Relaxed structures from a DFT study of Co on Al's site at the threading screw (c-type) dislocation in AlN (P63mc)

They can include metastable forms and reference structures, such as a clean host or a free molecule. Learned potentials proposed many of the starting structures, and made any amorphous part.

The defect in the dipole's cell (Al335CoN336, charge -1, net moment 1 μB), relaxed in r2SCAN:
672
Lattice="17.0646 -18.8737 2.4891 20.2065 18.8737 -2.4891 0 0 9.9566" pbc="T T T"
N 26.644 11.681 -1.418
N 17.375 11.681 -1.329
N 15.835 14.352 -1.319
N 20.458 11.695 -1.205
N 23.553 11.692 -1.235
N 18.909 14.41 -1.101
N 22.006 14.404 -1.05
Al 14.233 9.893 -1.017
Al 26.672 9.876 -0.874
Al 15.803 7.226 -0.819
Al 17.351 9.893 -0.763
Al 15.792 12.562 -0.826
N 20.456 17.113 -0.802
Al 25.124 7.18 -0.747
Al 20.453 9.891 -0.652
Al 23.563 9.885 -0.69
Al 25.118 12.577 -0.675
Al 17.351 4.507 -0.551
Al 18.902 7.195 -0.644
Al 22.012 7.19 -0.619
Al 18.895 12.592 -0.623
Al 22.006 12.585 -0.574
Al 20.459 4.499 -0.462
Al 23.58 4.491 -0.519
Al 17.331 15.289 -0.522
Al 20.448 15.282 -0.393
Al 18.909 1.811 -0.225
Al 22.026 1.808 -0.218
N 31.181 1.88 -0.05
N 4.91 4.508 -0.108
Al 23.53 -0.878 0.123
Al 1.792 0.887 0.084
Al 4.891 0.884 0.089
Al 35.941 0.886 0.124
N 7.978 4.614 0.099
Al 14.123 -0.92 0.204
Al 32.731 0.916 0.235
N 9.332 2.075 0.174
N 32.827 4.521 0.193
Al 26.579 -0.899 0.301
Al 7.936 0.93 0.252
N 9.596 7.204 0.406
Al 15.772 -3.577 0.498
Al 25.102 -3.583 0.537
Al 6.45 3.597 0.482
N 11.154 9.885 0.55
N 11.068 -4.5 0.602
N 11.158 4.503 0.593
N 29.81 -4.519 0.674
Al 11.062 1.502 0.674
N 29.704 4.498 0.665
Al 12.668 -3.527 0.826
Co 29.721 -1.478 0.819
Al 7.977 6.35 0.811
N 12.71 7.203 0.765
Al 26.613 -6.332 0.901
Al 31.306 3.525 0.877
Al 9.446 3.773 0.885
N 28.188 7.19 0.875
N 14.261 9.895 0.884
Al 28.126 -3.721 0.956
N 12.872 1.962 1.043
N 26.634 9.876 1.025
N 7.977 -4.487 1.057
N 26.633 4.469 1.121
N 14.283 4.555 1.102
N 15.819 7.211 1.082
N 17.364 9.902 1.136
N 15.811 12.599 1.07
Al 11.132 -6.285 1.179
N 31.582 -1.878 1.184
N 9.56 -1.739 1.223
Al 11.118 6.306 1.171
N 25.089 7.181 1.15
N 20.453 9.897 1.249
N 23.545 9.893 1.211
N 25.092 12.595 1.227
Al 9.573 -8.993 1.317
Al 29.746 -6.293 1.277
N 4.901 -4.476 1.346
N 28.212 1.699 1.306
N 17.348 4.475 1.349
Al 29.778 6.271 1.27
N 18.904 7.185 1.257
N 21.998 7.184 1.283
Al 12.674 9 1.323
N 18.906 12.61 1.276
N 21.999 12.603 1.326
N 20.446 4.475 1.44
N 23.547 4.474 1.384
N 17.349 15.319 1.371
Al 9.564 -3.62 1.513
N 6.428 -1.774 1.528
Al 28.222 8.975 1.464
Al 14.224 11.691 1.477
N 20.449 15.307 1.506
Al 8.016 -6.303 1.551
Al 31.311 -3.625 1.645
N 34.428 -1.731 1.621
N 15.771 1.75 1.585
N 25.073 1.769 1.569
Al 28.221 3.577 1.575
Al 12.705 3.683 1.563
Al 14.238 6.347 1.58
Al 26.669 6.279 1.634
Al 15.788 9.01 1.625
N 3.349 -1.768 1.667
N 18.883 1.77 1.676
N 21.99 1.77 1.685
Al 25.108 8.976 1.717
Al 26.652 11.648 1.665
Al 17.336 11.695 1.749
Al 15.76 14.393 1.735
Al 17.337 6.3 1.817
Al 18.894 8.993 1.802
Al 22.002 8.989 1.836
Al 23.554 11.682 1.842
Al 6.466 -3.61 1.916
Al 15.775 3.609 1.92
Al 20.448 6.294 1.916
Al 23.558 6.29 1.862
Al 20.443 11.69 1.871
N 17.305 -0.928 1.997
N 20.428 -0.922 1.989
N 23.538 -0.928 2.029
N 1.793 0.929 1.985
N 4.897 0.932 1.995
N 35.943 0.942 2.021
Al 25.116 3.601 1.962
Al 18.876 14.392 1.972
Al 21.996 14.381 2.026
Al 3.354 -3.599 2.074
N 14.097 -0.974 2.124
N 7.942 0.942 2.116
Al 18.888 3.603 2.08
Al 22.002 3.6 2.093
Al 7.879 -0.885 2.225
N 26.612 -0.941 2.183
Al 10.67 -0.719 2.203
Al 29.34 0.511 2.152
Al 14.139 0.949 2.192
N 32.739 1.008 2.156
N 18.864 -14.374 2.327
N 18.873 -3.608 2.265
N 21.988 -3.61 2.286
Al 4.889 -0.91 2.335
Al 32.819 -0.899 2.265
Al 17.321 0.913 2.341
Al 26.542 0.889 2.271
Al 20.433 17.074 2.272
N 15.741 -14.371 2.414
N 20.429 -6.293 2.445
N 15.754 -3.615 2.393
N 25.101 -3.62 2.442
Al 1.796 -0.906 2.372
Al 35.96 -0.9 2.37
Al 20.437 0.912 2.375
Al 23.538 0.912 2.368
N 10.969 0.998 2.432
N 6.47 3.622 2.388
N 17.313 -11.685 2.511
N 20.424 -11.678 2.485
N 18.873 -8.987 2.521
N 17.319 -6.296 2.495
N 23.544 -6.301 2.545
N 23.52 -11.648 2.608
N 15.766 -8.998 2.631
N 21.979 -8.977 2.558
N 14.199 -11.671 2.685
N 25.096 -9 2.741
N 14.208 -6.336 2.692
N 12.639 -3.679 2.732
Al 15.745 -1.765 2.733
Al 18.875 -1.778 2.671
Al 21.987 -1.779 2.691
N 29.756 -1.18 2.696
Al 3.346 1.784 2.672
N 9.551 3.697 2.745
N 8.023 6.327 2.711
N 26.642 -6.34 2.799
N 28.178 -3.74 2.821
Al 25.083 -1.781 2.82
Al 6.43 1.787 2.775
Al 34.377 1.783 2.767
N 31.273 3.679 2.783
Al 17.309 -15.294 2.867
Al 20.415 -15.294 2.853
N 12.641 -8.989 2.883
Al 20.433 -4.474 2.92
Al 14.199 -15.297 3.023
Al 18.872 -12.596 3.03
N 11.074 -11.676 2.987
Al 17.331 -4.476 2.971
Al 23.536 -4.479 3.009
Al 9.491 1.852 3.049
Al 4.903 4.487 2.968
Al 15.769 -12.596 3.128
Al 21.967 -12.586 3.081
Al 17.332 -9.897 3.143
Al 20.426 -9.885 3.11
Al 18.883 -7.182 3.074
Al 21.977 -7.174 3.104
N 11.084 -6.3 3.08
Al 28.148 -1.907 3.139
N 11.159 6.279 3.072
Al 23.512 -9.87 3.228
N 9.533 -8.988 3.215
Al 15.791 -7.203 3.195
N 29.78 -6.297 3.178
Al 14.244 -4.536 3.179
Al 7.974 4.524 3.23
Al 32.878 4.527 3.237
N 29.735 6.304 3.171
N 12.71 8.975 3.224
Al 14.229 -9.89 3.322
Al 25.068 -7.201 3.287
Al 26.601 -4.534 3.298
Al 12.728 -1.956 3.318
Al 31.326 1.934 3.33
Al 12.667 -12.586 3.368
N 9.423 -3.724 3.382
N 28.083 3.708 3.443
N 28.191 8.989 3.364
N 14.264 11.679 3.375
Al 26.632 -9.876 3.48
Al 12.679 -7.202 3.477
N 7.956 -6.33 3.452
N 31.306 -3.562 3.539
N 12.673 3.527 3.461
N 14.251 6.276 3.475
N 26.613 6.319 3.537
Al 9.565 7.196 3.477
N 15.81 8.981 3.523
Al 11.121 -9.899 3.618
Al 28.185 -7.189 3.592
N 25.083 8.991 3.618
Al 11.124 9.894 3.631
N 17.364 11.688 3.646
N 26.635 11.67 3.566
N 15.826 14.396 3.621
Al 11.101 -4.513 3.667
Al 11.075 4.5 3.69
Al 29.746 4.509 3.734
N 17.35 6.272 3.716
N 18.905 8.981 3.702
N 21.997 8.986 3.737
N 23.548 11.698 3.743
Al 9.566 -7.21 3.836
Al 29.708 -4.508 3.776
N 6.427 -3.576 3.826
N 10.963 -1.374 3.8
N 29.6 1.266 3.774
N 15.789 3.566 3.811
N 20.446 6.277 3.815
N 23.536 6.28 3.764
N 20.455 11.695 3.773
N 25.072 3.579 3.871
Al 12.664 7.196 3.854
Al 28.217 7.197 3.946
N 18.906 14.404 3.875
N 22.007 14.406 3.928
N 3.338 -3.571 3.974
N 18.888 3.576 3.978
N 21.983 3.576 3.993
Al 14.227 9.894 3.962
N 7.901 -0.869 4.072
N 14.132 0.869 4.107
N 26.529 0.87 4.117
Al 26.663 9.873 4.108
Al 15.784 12.59 4.135
Al 7.965 -4.596 4.172
Al 9.285 -2.055 4.207
Al 31.065 -1.743 4.205
N 4.878 -0.876 4.235
N 32.787 -0.84 4.162
N 17.313 0.879 4.234
Al 27.957 2.01 4.213
Al 14.202 4.493 4.156
Al 26.624 4.571 4.238
Al 15.779 7.198 4.158
Al 25.098 7.209 4.233
Al 17.339 9.892 4.211
N 20.463 17.109 4.173
N 1.79 -0.876 4.271
N 35.949 -0.869 4.263
N 20.427 0.883 4.274
N 23.516 0.882 4.268
Al 12.474 1.774 4.27
Al 18.888 7.193 4.332
Al 20.446 9.891 4.326
Al 23.554 9.894 4.289
Al 25.116 12.581 4.303
Al 4.897 -4.503 4.424
Al 17.318 4.498 4.424
Al 21.998 7.195 4.36
Al 18.892 12.588 4.354
Al 22.003 12.588 4.404
Al 20.438 4.5 4.516
Al 23.546 4.502 4.462
Al 17.335 15.274 4.46
N 15.809 -1.821 4.629
N 18.896 -1.808 4.57
N 22.004 -1.808 4.591
N 3.377 1.811 4.572
Al 15.714 1.807 4.605
Al 20.449 15.279 4.583
Al 6.428 -1.809 4.665
N 25.126 -1.814 4.718
Al 34.343 -1.791 4.653
N 6.514 1.809 4.677
Al 18.868 1.81 4.746
Al 25.074 1.811 4.707
N 34.444 1.836 4.661
N 17.309 -15.255 4.767
N 20.423 -15.26 4.754
N 20.444 -4.496 4.821
Al 3.34 -1.806 4.751
Al 21.982 1.811 4.768
N 14.19 -15.243 4.919
N 18.876 -12.575 4.931
N 17.335 -4.504 4.871
N 23.564 -4.502 4.913
N 9.696 1.857 4.906
N 4.936 4.499 4.87
N 15.76 -12.57 5.027
N 21.984 -12.57 4.982
N 17.329 -9.893 5.043
N 20.435 -9.882 5.011
N 18.886 -7.192 4.975
N 21.995 -7.186 5.006
N 28.26 -1.889 4.994
N 23.541 -9.876 5.128
N 15.789 -7.224 5.094
N 14.269 -4.611 5.075
Al 17.353 -0.879 5.069
Al 20.449 -0.881 5.066
Al 23.558 -0.879 5.109
Al 1.813 0.887 5.062
Al 4.929 0.882 5.078
Al 35.984 0.89 5.091
N 8.056 4.515 5.12
N 32.902 4.613 5.133
Al 17.302 -17.087 5.171
N 14.21 -9.875 5.221
N 25.105 -7.208 5.185
N 26.67 -4.534 5.191
N 12.915 -2.071 5.151
Al 14.31 -0.925 5.23
Al 26.728 -0.925 5.234
Al 8.125 0.924 5.181
Al 32.937 0.924 5.25
N 31.528 2.068 5.165
N 12.648 -12.538 5.26
Al 18.894 -3.575 5.345
Al 18.868 -14.393 5.405
N 26.667 -9.889 5.38
N 12.65 -7.203 5.379
Al 21.999 -3.576 5.364
N 9.611 7.195 5.375
Al 15.764 -14.392 5.492
N 11.091 -9.885 5.519
N 28.233 -7.204 5.492
Al 20.438 -6.273 5.524
Al 15.796 -3.593 5.46
Al 25.104 -3.578 5.531
Al 6.475 3.581 5.476
N 11.158 9.885 5.53
Al 17.329 -11.696 5.588
Al 20.424 -11.686 5.563
Al 18.884 -8.984 5.598
Al 21.977 -8.973 5.638
Al 17.343 -6.284 5.569
Al 23.54 -6.276 5.626
N 11.09 -4.5 5.567
N 11.179 4.501 5.583
N 29.729 4.516 5.63
Al 23.512 -11.669 5.696
Al 15.795 -9.002 5.711
N 9.538 -7.199 5.737
N 29.799 -4.505 5.669
Al 11.184 -1.496 5.651
Al 29.83 1.421 5.656
Al 14.23 -11.677 5.758
Al 25.08 -8.986 5.821
Al 14.269 -6.347 5.785
Al 9.579 3.53 5.806
Al 8.018 6.296 5.782
N 12.707 7.192 5.751
N 28.187 7.209 5.847
Al 26.638 -6.295 5.874
Al 12.801 -3.768 5.861
Al 28.191 -3.539 5.885
Al 31.429 3.752 5.904
N 14.262 9.887 5.861
Al 12.678 -8.995 5.961
N 9.375 -1.958 6.019
N 28.035 1.941 6.032
N 14.271 4.489 6.038
N 26.644 9.9 6.008
N 15.841 12.562 6.036
Al 11.122 -11.682 6.072
Al 11.13 -6.302 6.144
N 7.965 -4.55 6.077
N 26.621 4.542 6.142
N 15.812 7.192 6.054
N 25.085 7.206 6.135
N 17.368 9.884 6.111
N 31.297 -1.718 6.21
N 12.688 1.742 6.205
Al 11.116 6.287 6.162
Al 29.778 6.296 6.241
N 18.905 7.181 6.234
N 20.456 9.895 6.227
N 23.547 9.903 6.19
N 25.104 12.608 6.203
Al 9.573 -8.994 6.292
Al 29.737 -6.275 6.268
N 4.899 -4.469 6.324
N 17.348 4.479 6.327
N 21.999 7.186 6.261
Al 12.676 8.993 6.301
N 18.917 12.602 6.256
N 22.007 12.605 6.305
N 20.45 4.475 6.418
N 23.548 4.475 6.362
Al 28.228 8.992 6.443
Al 14.236 11.683 6.446
N 17.382 15.308 6.367
Al 9.543 -3.679 6.538
N 15.821 1.778 6.509
Al 12.684 3.624 6.495
Al 14.232 6.305 6.534
N 20.469 15.306 6.483
Al 8.01 -6.342 6.553
Al 31.3 -3.582 6.552
N 34.441 -1.769 6.555
N 6.476 -1.746 6.561
N 18.9 1.774 6.648
N 25.119 1.754 6.603
Al 28.204 3.648 6.586
Al 26.665 6.328 6.637
Al 15.787 8.996 6.598
Al 26.675 11.684 6.643
N 3.364 -1.764 6.652
N 22.005 1.771 6.669
Al 25.112 8.998 6.7
Al 17.354 11.67 6.727
Al 15.827 14.318 6.734
Al 17.338 6.3 6.795
Al 23.561 6.293 6.841
Al 18.899 8.986 6.78
Al 22.006 8.991 6.814
Al 23.564 11.69 6.82
Al 6.472 -3.604 6.895
Al 15.782 3.614 6.897
Al 25.123 3.604 6.944
Al 20.451 6.293 6.894
Al 20.454 11.687 6.85
N 17.349 -0.927 6.975
N 20.451 -0.921 6.968
N 23.565 -0.927 7.005
N 1.819 0.928 6.963
N 4.941 0.933 6.973
N 35.986 0.937 6.995
Al 18.905 14.383 6.955
Al 22.014 14.382 7.005
N 17.328 -17.056 7.07
Al 3.358 -3.597 7.056
N 26.747 -0.96 7.149
N 14.304 -0.938 7.095
N 32.941 0.948 7.116
N 8.149 0.978 7.102
Al 18.894 3.605 7.055
Al 22.008 3.601 7.075
N 18.888 -3.609 7.246
Al 8.107 -0.944 7.168
Al 32.953 -0.891 7.231
Al 30.171 -0.758 7.237
Al 11.578 0.722 7.183
Al 14.369 0.889 7.206
Al 26.762 0.947 7.215
N 18.88 -14.373 7.306
N 22.001 -3.61 7.265
Al 4.926 -0.908 7.318
Al 35.975 -0.905 7.339
Al 17.359 0.915 7.316
Al 23.573 0.912 7.347
Al 20.463 17.074 7.253
N 15.766 -14.36 7.392
N 20.438 -6.295 7.424
N 15.777 -3.618 7.366
N 25.118 -3.614 7.428
N 11.277 -0.995 7.411
Al 1.808 -0.906 7.351
Al 20.456 0.913 7.354
N 29.923 0.974 7.437
N 6.491 3.619 7.372
N 17.325 -11.68 7.489
N 20.436 -11.681 7.464
N 18.88 -8.988 7.5
N 21.99 -8.985 7.538
N 17.329 -6.299 7.471
N 23.552 -6.299 7.526
N 23.546 -11.677 7.592
N 15.775 -8.988 7.611
Al 3.371 1.783 7.647
N 14.221 -11.642 7.658
N 25.104 -9.003 7.718
N 14.225 -6.322 7.686
N 12.696 -3.693 7.721
Al 18.9 -1.778 7.653
Al 22.007 -1.778 7.667
Al 6.501 1.769 7.71
N 9.608 3.681 7.712
N 8.036 6.337 7.674
Al 17.326 -15.292 7.847
Al 20.432 -15.295 7.831
N 26.659 -6.34 7.765
N 28.224 -3.687 7.784
Al 15.817 -1.782 7.754
Al 25.131 -1.759 7.762
Al 34.444 1.784 7.784
N 31.338 3.695 7.76
N 12.646 -8.978 7.861
Al 17.345 -4.481 7.946
Al 20.444 -4.476 7.899
Al 4.914 4.479 7.949
Al 14.226 -15.279 7.99
Al 18.881 -12.595 8.009
N 11.088 -11.659 7.975
N 11.089 -6.275 8.046
Al 23.549 -4.474 7.994
Al 12.757 -1.848 8.026
Al 15.781 -12.586 8.103
Al 21.98 -12.594 8.063
Al 17.338 -9.894 8.123
Al 20.433 -9.888 8.089
Al 18.89 -7.183 8.053
Al 21.986 -7.178 8.083
Al 31.389 1.841 8.05
N 11.163 6.3 8.063
N 29.74 6.275 8.141
Al 23.526 -9.886 8.205
N 9.538 -8.968 8.194
Al 15.802 -7.197 8.182
N 29.786 -6.292 8.167
Al 14.273 -4.52 8.206
Al 26.633 -4.533 8.242
Al 8.002 4.538 8.159
N 12.715 8.985 8.201
Al 14.239 -9.872 8.302
Al 25.08 -7.2 8.26
Al 9.519 1.959 8.298
Al 32.908 4.516 8.257
N 28.196 8.977 8.343
N 14.274 11.672 8.347
Al 12.705 -12.534 8.355
N 7.997 -6.271 8.449
N 31.448 -3.673 8.439
N 9.575 -3.523 8.436
Al 28.129 -1.956 8.367
N 12.825 3.726 8.364
N 14.293 6.331 8.435
Al 26.637 -9.886 8.457
Al 12.683 -7.189 8.45
N 28.23 3.493 8.49
N 26.653 6.265 8.532
Al 9.567 7.2 8.46
N 15.824 8.996 8.499
Al 11.125 -9.881 8.6
Al 28.193 -7.187 8.575
Al 11.146 4.514 8.649
N 25.097 8.977 8.598
Al 11.124 9.889 8.608
Al 11.173 -4.495 8.665
Al 29.78 -4.483 8.734
Al 29.816 4.476 8.727
N 17.365 6.281 8.698
N 23.551 6.271 8.74
N 18.914 8.98 8.682
N 22.004 8.983 8.715
Al 9.584 -7.189 8.827
N 6.458 -3.561 8.787
N 29.859 -1.39 8.839
N 11.284 1.376 8.78
N 15.822 3.579 8.807
N 25.107 3.566 8.835
N 20.458 6.275 8.794
Al 12.681 7.21 8.821
Al 28.235 7.18 8.934
N 3.359 -3.57 8.955
N 18.911 3.576 8.955
N 22.008 3.575 8.973
Al 8.046 -4.487 9.131
N 8.115 -0.865 9.083
N 32.946 -0.853 9.086
N 14.347 0.871 9.053
N 26.763 0.877 9.133
Al 9.774 -1.768 9.244
N 1.816 -0.876 9.249
N 4.933 -0.874 9.211
N 35.991 -0.869 9.237
N 17.371 0.881 9.216
N 23.578 0.881 9.24
Al 12.962 2.058 9.188
Al 26.709 4.464 9.192
Al 14.283 4.598 9.154
Al 31.521 -1.987 9.315
N 20.461 0.883 9.253
Al 28.463 1.712 9.321
Al 4.928 -4.491 9.4
N 3.347 1.812 9.546
Al 6.532 -1.801 9.581
N 18.87 -1.805 9.554
N 21.984 -1.808 9.567
N 6.436 1.825 9.606
Al 15.82 1.813 9.645
Al 25.185 1.801 9.62
N 17.323 -15.257 9.747
N 20.436 -15.26 9.73
Al 3.376 -1.803 9.721
N 15.733 -1.806 9.656
N 25.07 -1.813 9.659
Al 34.426 -1.791 9.677
N 34.359 1.812 9.687
N 17.311 -4.495 9.85
N 20.434 -4.494 9.8
N 14.213 -15.248 9.895
N 18.878 -12.573 9.909
N 23.553 -4.503 9.893
N 12.553 -1.854 9.883
N 15.765 -12.565 10.004
N 21.988 -12.575 9.962
N 17.323 -9.883 10.023
N 20.432 -9.881 9.99
N 18.876 -7.187 9.954
N 21.988 -7.187 9.983
Al 20.433 -0.881 10.045
N 23.536 -9.881 10.102
N 15.765 -7.194 10.079
N 26.631 -4.604 10.137
N 14.191 -4.513 10.097
Al 17.317 -0.877 10.058
Al 17.325 -17.089 10.152
N 14.208 -9.87 10.201
N 25.091 -7.226 10.158
N 27.93 -2.054 10.183
N 12.664 -12.545 10.253
N 12.636 -7.194 10.349
Al 18.88 -3.574 10.322
Al 21.99 -3.575 10.342
Al 18.877 -14.393 10.383
N 26.665 -9.889 10.358
Al 15.775 -14.388 10.468
Al 20.426 -11.687 10.541
N 11.09 -9.887 10.498
N 28.227 -7.21 10.477
Al 20.432 -6.272 10.501
Al 17.33 -11.69 10.567
Al 18.88 -8.98 10.577
Al 21.975 -8.974 10.614
Al 17.332 -6.276 10.552
Al 23.534 -6.279 10.6
Al 14.237 -11.673 10.745
Al 23.516 -11.672 10.665
Al 15.786 -8.985 10.691
N 9.541 -7.193 10.724
Al 25.073 -8.996 10.797
Al 14.229 -6.293 10.757
Al 12.675 -8.987 10.939
Al 11.123 -11.689 11.046
N 17.296 -17.061 12.054
